Simulation summary

Crystal, Case, Theory, Remark, C44 [GPa], C55 [GPa], C66 [GPa]
polar o-HfO₂ co-doped with cation-site Y (6.25%) and anion-site F (3.12%), "fully relaxed, one Hf₃₀Y₂O₆₂F₂ special quasirandom structure (SQS), single-domain, x_1 along the long axis and x_3 along P, with P referenced to fluorite", DFT-PBEsol, not checked against measurements, 88, 87, 125
yttrium- and scandium-doped Pca2_1 Hf₀.₅Zr₀.₅O₂ with the two dopants on 3.12% and 3.12% of the cation sites respectively and 1.56% of the O sites vacant for charge compensation, "fully relaxed, one Hf₁₅Zr₁₅YScO₆₃ special quasirandom structure (SQS), single-domain, x_1 along the long axis and x_3 along P, with P referenced to fluorite", DFT (LDA), not checked against measurements, 85, 88, 124